Simulation summary

intermetallic GdPt3 (space group Pm-3m, No. 221), (111) slab, 11.8 Å thick
functional: rev-vdW-DF2+U
net moment: 1.8 μB per atom

Zr3Ge3N8 (space group C2, No. 5), Al at the Ge position (AlGe) (site 2 of 2), 1 in every 6 substituted
functional: r²SCAN
substitution energy: -1.4 eV

Zr4C3N (space group R-3m, No. 166), B at the C position (BC) (site 1 of 2), 8.33% B doping
functional: GGA-PBE
density of states within about 0.4 eV of the Fermi level: 0.174 states/eV per atom

elemental chromium, (001)-oriented film, approximately 10 Å thick, with Mn on the outermost Cr sites
functional: r²SCAN
remark: doubtful
work function: 3.8 eV

Al3B2P5 (space group Imm2, No. 44)
functional: PET-OMAD-S (machine-learned potential)
volume: 16 Å³ per atom

corundum-type dirhodium trioxide, (0001) slab, 9.4 Å thick
functional: revTPSS
ionization potential: 4.9 eV

In3PAs2 (space group Imm2), (100) surface, 8.5 Å film
functional: GGA-PBE
remark: doubtful: it includes the strain energy of another functional's geometry
surface energy: 0.5 J/m²

BiSbSe2Te (space group R3m, No. 160)
functional: LDA
remark: doubtful: it includes the strain energy of another functional's geometry
energy of formation: -0.2 eV per atom

nickel telluride (Ni3Te2) (space group P21/m, No. 11), (010) slab, 5.7 Å thick
functional: GGA-PBE
density of states within about 0.2 eV of the Fermi level: 0.929 states/eV per atom

KNaTeO3 (space group P3, No. 143)
functional: GGA-PBEsol
energy of formation: -1.5 eV per atom

In2SbBi (space group P4mm, No. 99), 2D slab, 2 ML
functional: PBE+D3(BJ)
mean distance to the nearest neighbour: 3.009 Å
height between the outermost atoms: 8.806 Å
mean spacing of the layers: 5.069 Å

CoNiSi2, (110) film, about 9 Å thick ({110} on the underlying tetragonal axes), with Cu for the outermost Co
functional: r²SCAN
work function: 4.7 eV